Simulation summary

| Crystal | Case | Theory | Remark | lg(r/s⁻¹) per free surface site, gas → TS, 1 Torr, 300 °C | lg(r/s⁻¹) per free surface site, gas → TS, 1 Torr, 400 °C | log10 of the rate constant in s⁻¹ from the adsorbed state at 100 °C | log10 of the rate constant in s⁻¹ from the adsorbed state at 200 °C | log10 of the rate constant in s⁻¹ from the adsorbed state at 300 °C | log10 of the rate constant in s⁻¹ from the adsorbed state at 400 °C |
|---|---|---|---|---|---|---|---|---|---|
| α-cristobalite SiO2(101) with 4.9 single Si-OH groups per nm² | reaction O-AlMeCl* + NH3 → O-AlCl(NH2)* + CH4 (co-reactant's ligand exchange; following O-H* + AlMe2Cl → O-AlMeCl* + CH4; the grafted Al is bonded to one O and one OH of the surface), in-plane supercell area 1.63 nm² | transition-state theory on ωB97M-V//r²SCAN+rVV10 | r2SCAN+rVV10 missed its lab check on barriers | -1.0 | -0.6 | -6.7 | -2.9 | -0.3 | 1.4 |